{"formula": "HfSc2MnSe6", "sg": "C2/m", "xc": "r2SCAN+rVV10", "enthalpy of formation [eV/atom]": -1.6}